{"formula": "CrGaSe3", "sg": "P21/m", "case": "spins ferromagnetic", "xc": "r²SCAN+rVV10", "computed energy band gap [eV]": 0.87}
{"formula": "Zr4NO", "sg": "I41md", "xc": "DFT-r2SCAN", "remark": "doubtful: the average over energy may be far from the value at the Fermi level itself, and can even change the other way", "density of states N(E) averaged over approximately E_F ± 0.4 eV [states/eV per atom]": 0.454}
{"formula": "Hf3S5Te", "sg": "P3m1", "case": "(0001)-plane biaxial strain: +3.6%", "xc": "HSE06+D3(BJ)", "computed energy band gap [eV]": 0.36}
{"formula": "WV3C2N2", "sg": "P-6m2", "xc": "DFT-PBEsol", "density of states N(E) averaged over approximately E_F ± 0.2 eV [states/eV per atom]": 0.680, "spin polarization near E_F [%]": -10.72, "largest on-site spin moment [Bohr magnetons]": 0.322}
{"formula": "FeGaZn", "sg": "Pmmm", "xc": "DFT-PBEsol", "density of states N(E) averaged over approximately E_F ± 0.2 eV [states/eV per atom]": 0.519, "Fermi velocity averaged over the Fermi surface [10⁵ m/s]": 4.152, "spin polarization near E_F [%]": -27.62, "largest on-site spin moment [Bohr magnetons]": 1.137}
{"formula": "H8NC3Cl", "sg": "P21/c", "case": "under uniaxial strain of +2.4% in the [010] direction, other dimensions fixed", "xc": "vdW-DF3-opt2", "directional harmonic mean hole mass ⟨1/m_h*⟩⁻¹ [mₑ]": 3.476}
{"formula": "LaAsO3", "sg": "R3m", "xc": "DFT-r2SCAN", "G_VRH [GPa]": 11.83, "Young's modulus (Voigt–Reuss–Hill average) [GPa]": 32.86, "elastic constant C11 [GPa]": 127.3, "elastic constant C12 [GPa]": 97.39, "elastic constant C13 [GPa]": 41.96}
{"formula": "Ba4AsTe2Br", "sg": "I4/mmm", "xc": "DFT-PBEsol", "G_VRH [GPa]": 16.77, "Young's modulus (Voigt–Reuss–Hill average) [GPa]": 42.46, "elastic constant C11 [GPa]": 77.83, "elastic constant C12 [GPa]": 9.28, "elastic constant C13 [GPa]": 10.69}
{"formula": "PdTeO3", "sg": "P21/m", "case": "(001)-plane biaxial strain: +1%", "xc": "HSE12", "computed minimum direct energy gap [eV]": 3.077, "median photon energy of the optical transitions [eV]": 7.788}
{"formula": "Hf2IrGe2", "sg": "P4/mbm", "xc": "MACE-MPA-0 (machine-learned potential)", "formation energy from the elements [eV atom⁻¹]": -0.71}
{"formula": "TiIr2Ni", "sg": "I-4m2", "case": "lattice parameters set to TiCo2Ni values", "xc": "DFT-r2SCAN", "density of states N(E) averaged over approximately E_F ± 0.2 eV [states/eV per atom]": 1.076, "Fermi velocity averaged over the Fermi surface [10⁵ m/s]": 2.224, "spin polarization near E_F [%]": 7.80, "largest on-site spin moment [Bohr magnetons]": 0.051}
{"formula": "Zr3NiO", "sg": "Cmcm", "xc": "PBEsol+DMFT", "computed energy band gap [eV]": 0.00}
{"formula": "Ni3Si", "sg": "Pm-3m", "case": "-2% biaxial strain in the (110) plane", "xc": "DFT-HSE06", "computed energy band gap [eV]": 0.00, "expt.": "unstrained Ni3Si (Pm-3m): band gap = 0 eV (metallic, no gap)"}
{"formula": "CsK5P2", "sg": "P3m1", "xc": "DFT-r2SCAN", "cell volume per atom [Å^3/atom]": 36.9}
{"formula": "Ba4As2S", "sg": "Fd-3m", "xc": "PBE0", "cell volume per atom [Å^3/atom]": 44.0}
{"formula": "Ba3LaZn4", "sg": "P4/mmm", "xc": "PET-OMat-S (machine-learned potential)", "elastic constant C44 [GPa]": 18.95, "ν (Hill average)": 0.219, "polycrystalline longitudinal sound velocity [km s⁻¹]": 3.026, "v_t (polycrystal) [km s⁻¹]": 1.816, "Debye temperature Θ_D from the average sound velocity [K]": 187.3}